{"compound": "1T-tin(IV) selenide", "method": "PBE+D3", "lowest optical phonon at the zone centre (negative if imaginary) [cm⁻¹]": 117.8}
{"compound": "Ga2AlBP4", "space_group": "Pm", "method": "PBE", "density [g/cm³]": 3.407, "mean distance to the nearest neighbour [Å]": 2.186, "lattice constant a [Å]": 6.148, "lattice constant b [Å]": 3.694, "lattice constant c [Å]": 6.463, "β of the conventional cell [°]": 90.17}
{"compound": "tetragonal ZrOS", "space_group": "P4/nmm", "system": "-3% uniaxial strain along [110]", "method": "r2SCAN", "remark": "without LO-TO splitting", "highest zone-center phonon [cm⁻¹]": 618}
{"compound": "HfTaMoC3", "space_group": "C2", "method": "vdW-DF-cx", "volume [Å³ per atom]": 11}
{"compound": "cadmium antimonide", "space_group": "Fm-3m", "method": "r2SCAN", "density of states within about 0.2 eV of the Fermi level [states/eV per atom]": 0.535, "mean Fermi velocity [10⁵ m/s]": 10.51}
{"compound": "GaAlO3", "space_group": "Pm-3m", "system": "cell parameters taken from InAlO3", "method": "r2SCAN", "Poisson's ratio (Hill average)": 0.321, "longitudinal speed of sound in a polycrystal [km/s]": 7.242, "transverse speed of sound in a polycrystal [km/s]": 3.715, "elastic Debye temperature [K]": 577.8}
{"compound": "ZrSnHf2Si2O12", "space_group": "C2", "method": "PBE", "remark": "doubtful", "hole mass (harmonic mean over directions) [m_e]": 2.899}
{"compound": "TaWAs2", "space_group": "Pmm2", "system": "-1.2% equibiaxial strain in (100)", "method": "LDA+SOC", "density of states within about 0.2 eV of the Fermi level [states/eV per atom]": 0.406, "mean Fermi velocity [10⁵ m/s]": 4.021}